DFT results

According to PBE0-D3(BJ)//ωB97X-D3(BJ), the gas-phase dissociative ionization e⁻ + Ti(SiH3)(NMe2)3 → Ti(SiH3)(NMe2)2⁺ (rearranged) + NMe2 + 2 e⁻ (remark: not checked against measurements; a ground state's spin is unsure) has a thermochemical threshold energy at 0 K of 9.56 eV.